DFT results

PBE gives In2TaVO8 (space group Amm2, orthorhombic) a density of 5.507 g/cm3, an avg. NN distance rNN of 1.845 angstrom, a lattice constant a of 6.765 angstrom, a lattice parameter b of 5.954 angstrom, a unit-cell edge length c of 8.826 angstrom and an average distance between V and its 4 nearest neighbours of 1.742 angstrom.

PBEsol gives LaTaO4 (space group P2/c, monoclinic) a density of 7.835 g/cm3, an avg. NN distance rNN of 2.006 angstrom, a lattice constant a of 5.299 angstrom, a lattice parameter b of 5.668 angstrom, a unit-cell edge length c of 5.458 angstrom and a cell angle beta (conventional cell) of 97.06 °.

r2SCAN+D3(BJ) gives Mg3I5Cl (space group P31m) a density of 4.183 g/cm3, an avg. NN distance rNN of 2.744 angstrom, a lattice constant a of 7.041 angstrom, a unit-cell edge length c of 6.869 angstrom, an average distance between I and its 3 nearest neighbours of 2.908 angstrom and an average distance between Cl and its 3 nearest neighbours of 2.564 angstrom.

PBEsol gives Sn2SiGeS4Se4 (space group C2) a density of 4.042 g/cm3, an avg. NN distance rNN of 2.269 angstrom, a lattice constant a of 8.222 angstrom, a lattice parameter b of 9.577 angstrom, a unit-cell edge length c of 8.167 angstrom and a cell angle beta (conventional cell) of 91.96 °.

PBE predicts that NaSc3HgAs4 (space group P-43m, cubic) has a density of 4.397 g/cm3, an avg. NN distance rNN of 2.711 angstrom, a lattice constant a of 6.287 angstrom and an average distance between As and its 5 nearest neighbours of 2.718 angstrom.

PBEsol predicts that Hf5MnAs4 (space group C2/m, monoclinic) has a density of 11.47 g/cm3, an avg. NN distance rNN of 2.653 angstrom, a lattice constant a of 13.30 angstrom, a lattice parameter b of 3.676 angstrom, a unit-cell edge length c of 9.624 angstrom and a cell angle beta (conventional cell) of 129.9 °.

PBEsol gives NaLi3AgCl3Br2 (space group Imm2, orthorhombic) a density of 3.475 g/cm3, an avg. NN distance rNN of 2.631 angstrom, a lattice constant a of 3.803 angstrom, a lattice parameter b of 5.511 angstrom, a unit-cell edge length c of 19.05 angstrom and an average distance between Na and its 6 nearest neighbours of 2.797 angstrom.

PBE predicts that hexagonal BaVS3 (space group P63/mmc, hexagonal) has a density of 4.233 g/cm3, an avg. NN distance rNN of 2.573 angstrom, a lattice constant a of 6.718 angstrom, a unit-cell edge length c of 5.709 angstrom and an average distance between V and its 6 nearest neighbours of 2.377 angstrom. Experimentally, it has a density of 4.28 g/cm³ (hexagonal, X-ray diffraction) and a = 6.72, c = 5.61 Å (hexagonal, 298 K).

LDA gives Ga4B2Sb5P (space group P1, triclinic) a density of 5.852 g/cm3, an avg. NN distance rNN of 2.280 angstrom, a lattice constant a of 6.766 angstrom, a lattice parameter b of 6.891 angstrom, a unit-cell edge length c of 6.921 angstrom and a mean P NN distance of 1.984 angstrom.

PBEsol gives In3Al2GaSb6 (space group C2, monoclinic) a density of 5.229 g/cm3, an avg. NN distance rNN of 2.709 angstrom, a lattice constant a of 14.18 angstrom, a lattice parameter b of 6.317 angstrom, a unit-cell edge length c of 8.969 angstrom and a cell angle beta (conventional cell) of 108.6 °.

PBEsol gives Hf2Te2HF3 (space group Fmmm) a density of 6.174 g/cm3, an avg. NN distance rNN of 2.193 angstrom, a lattice constant a of 8.068 angstrom, a unit-cell edge length c of 10.90 angstrom, an average distance between F and its 2 nearest neighbours of 2.051 angstrom and an average distance between H and its 2 nearest neighbours of 1.980 angstrom.

PBE+D3(BJ) gives Bi2InSbTeSe5 (space group Cm, monoclinic) a density of 6.921 g/cm3, an avg. NN distance rNN of 2.815 angstrom, a lattice constant a of 19.31 angstrom, a lattice parameter b of 4.120 angstrom, a unit-cell edge length c of 7.143 angstrom and a cell angle beta (conventional cell) of 96.47 °.

PBEsol predicts that Sn2Ge3Se2TeS2 (space group Cm, monoclinic) has a density of 5.482 g/cm3, an avg. NN distance rNN of 2.612 angstrom, a lattice constant a of 20.88 angstrom, a lattice parameter b of 4.034 angstrom, a unit-cell edge length c of 5.966 angstrom and a cell angle beta (conventional cell) of 103.9 °.

PBE+D3(BJ) predicts that P2S3 (space group C2/m, monoclinic) has a density of 2.813 g/cm3, an avg. NN distance rNN of 2.195 angstrom, a lattice constant a of 12.61 angstrom, a lattice parameter b of 3.380 angstrom, a unit-cell edge length c of 8.768 angstrom and a cell angle beta (conventional cell) of 92.61 °.

PBE predicts that Ta4AsP3 (space group C2) has a density of 11.35 g/cm3, an avg. NN distance rNN of 2.542 angstrom, a lattice constant a of 4.766 angstrom, a lattice parameter b of 11.48 angstrom, a unit-cell edge length c of 4.765 angstrom and a cell angle beta (conventional cell) of 90.33 °.

PBE gives InGaAlBN4 (space group Pm, monoclinic) a density of 5.374 g/cm3, an avg. NN distance rNN of 1.786 angstrom, a lattice constant a of 4.983 angstrom, a lattice parameter b of 3.107 angstrom, a unit-cell edge length c of 5.556 angstrom and a cell angle beta (conventional cell) of 90.69 °.

PBE gives Sn8Sb4BrCl3 (space group R-3m, rhombohedral) a density of 5.411 g/cm3, an avg. NN distance rNN of 3.105 angstrom, a lattice constant a of 8.970 angstrom, a unit-cell edge length c of 21.45 angstrom, an average distance between Cl and its 6 nearest neighbours of 3.216 angstrom and an average distance between Br and its 6 nearest neighbours of 3.240 angstrom.

PBE gives L12 NiPt3 (space group Pm-3m, cubic) (remark: not the ground state) a density of 18.38 g/cm3, an avg. NN distance rNN of 2.740 angstrom, a lattice constant a of 3.875 angstrom, an average distance between Ni and its 12 nearest neighbours of 2.740 angstrom and an average distance between Pt and its 12 nearest neighbours of 2.740 angstrom.

r2SCAN gives InGaAl3Sb5 (space group Cm, monoclinic) a density of 4.767 g/cm3, an avg. NN distance rNN of 2.683 angstrom, a lattice constant a of 22.94 angstrom, a lattice parameter b of 4.417 angstrom, a unit-cell edge length c of 6.246 angstrom and a cell angle beta (conventional cell) of 105.8 °.

PBE gives Al3In (space group Pm-3m) a density of 4.228 g/cm3, an avg. NN distance rNN of 3.007 angstrom, a lattice constant a of 4.252 angstrom, an average distance between Al and its 12 nearest neighbours of 3.007 angstrom and an average distance between In and its 12 nearest neighbours of 3.007 angstrom.

PBEsol gives Lu2AlGaO6 (space group Cm, monoclinic) a density of 7.731 g/cm3, an avg. NN distance rNN of 1.970 angstrom, a lattice constant a of 11.26 angstrom, a lattice parameter b of 3.147 angstrom, a unit-cell edge length c of 6.791 angstrom and a cell angle beta (conventional cell) of 104.4 °.

PBEsol predicts that In8SbP3As4 (space group R3m, rhombohedral) has a density of 5.328 g/cm3, an avg. NN distance rNN of 2.597 angstrom, a lattice constant a of 8.583 angstrom, a unit-cell edge length c of 21.00 angstrom, an average distance between P and its 4 nearest neighbours of 2.581 angstrom and an average distance between Sb and its 4 nearest neighbours of 2.742 angstrom.

PBE gives Hf4S5Se2Te (space group Cm, monoclinic) a density of 6.391 g/cm3, an avg. NN distance rNN of 2.604 angstrom, a lattice constant a of 12.86 angstrom, a lattice parameter b of 7.544 angstrom, a unit-cell edge length c of 7.506 angstrom and a cell angle beta (conventional cell) of 124.2 °.

r2SCAN predicts that In2Al5GaAs5N3 (space group Pm, monoclinic) has a density of 4.779 g/cm3, an avg. NN distance rNN of 2.130 angstrom, a lattice constant a of 6.244 angstrom, a lattice parameter b of 3.694 angstrom, a unit-cell edge length c of 12.82 angstrom and a cell angle beta (conventional cell) of 90.10 °.

r2SCAN predicts that Cs2H4AsPO8 (space group Pm, monoclinic) has a density of 3.480 g/cm3, an avg. NN distance rNN of 1.476 angstrom, a lattice constant a of 5.008 angstrom, a lattice parameter b of 6.375 angstrom, a unit-cell edge length c of 7.885 angstrom and a cell angle beta (conventional cell) of 107.3 °.

PBE gives Sn2C3Si7 (space group Cm, monoclinic) a density of 4.067 g/cm3, an avg. NN distance rNN of 2.049 angstrom, a lattice constant a of 16.20 angstrom, a lattice parameter b of 2.853 angstrom, a unit-cell edge length c of 11.46 angstrom and a cell angle beta (conventional cell) of 133.6 °.

r2SCAN predicts that In5GaSb6 (space group Cm, monoclinic) has a density of 5.568 g/cm3, an avg. NN distance rNN of 2.779 angstrom, a lattice constant a of 19.97 angstrom, a lattice parameter b of 4.591 angstrom, a unit-cell edge length c of 9.188 angstrom and a cell angle beta (conventional cell) of 103.3 °.

PBEsol gives TaVN2 (space group P321, trigonal) a density of 10.52 g/cm3, an avg. NN distance rNN of 2.001 angstrom, a lattice constant a of 5.051 angstrom, a unit-cell edge length c of 5.571 angstrom and an average distance between V and its 3 nearest neighbours of 2.030 angstrom.

r2SCAN gives In2AlGa3Sb2As4 (space group C2, monoclinic) a density of 5.239 g/cm3, an avg. NN distance rNN of 2.542 angstrom, a lattice constant a of 5.963 angstrom, a lattice parameter b of 18.00 angstrom, a unit-cell edge length c of 5.961 angstrom and a cell angle beta (conventional cell) of 90.38 °.

LDA predicts that Nb3WO8 (space group C222, orthorhombic) has a density of 7.338 g/cm3, an avg. NN distance rNN of 1.979 angstrom, a lattice constant a of 5.614 angstrom, a lattice parameter b of 8.483 angstrom, a unit-cell edge length c of 5.612 angstrom and an average distance between Nb and its 6 nearest neighbours of 2.029 angstrom.

r2SCAN gives SnGe2S2O4 (space group P1) a density of 4.048 g/cm3, an avg. NN distance rNN of 1.871 angstrom, a lattice constant a of 4.962 angstrom, a lattice parameter b of 5.909 angstrom, a unit-cell edge length c of 5.997 angstrom and an average distance between O and its 2 nearest neighbours of 1.813 angstrom.

PBEsol predicts that Zr2GeSiO8 (space group Pm, monoclinic) has a density of 5.331 g/cm3, an avg. NN distance rNN of 1.903 angstrom, a lattice constant a of 4.541 angstrom, a lattice parameter b of 3.048 angstrom, a unit-cell edge length c of 9.254 angstrom and a cell angle beta (conventional cell) of 90.48 °.